Calculated properties

- a-LaAlO₃, reaction Al-O + H2S → Al-SH + H-O of one molecule with one Al-O bond, at one 1.8 Å bond picked for a low transition state and for a low product, with the attacked Al bonded to 4 O, and the leaving O to 1 Al and 2 La at angles of 105° and 107° to the bond, in the product: r²SCAN+rVV10 (remark: a learned potential made the glass; other bonds change too; the molecule falls apart with no barrier; the attacked bond doesn't fully break) Bader charge of the attacked Al 2.49 e, Bader charge of the leaving O -1.43 e, Bader charge of the molecule's S -0.72 e, Bader charge of the transferred H 0.58 e
- a-Al₂SiO₅, reaction Al-O + H2 → Al-H + H-O of one molecule with one Al-O bond, precursor complex for attack at the Al of one AlO4 unit, on a typical 1.76 Å bond whose leaving O is shared by 3 Al at 114° and 128° to it: r²SCAN+rVV10 (remark: a learned potential made the glass) Bader charge of the attacked Al 2.49 e, Bader charge of the leaving O -1.66 e, Bader charge of the molecule's attacking H -0.03 e, Bader charge of the transferred H 0.02 e